First-principles data

| Crystal | Case | Functional | Shortest distance from the molecule's Ta to an inhibitor's H [Å] |
|---|---|---|---|
| bare Ru(0001) surface | (tert-butylimido)tris(dimethylamido)tantalum adsorbed on a full inhibitor layer of (dimethylamino)trimethylsilane (bound by SiMe3(NMe2) → SiC5H14N* + ½ H2; 1.9 per nm²), 1.57 nm² periodic slab model | r²SCAN+rVV10 | 3.30 |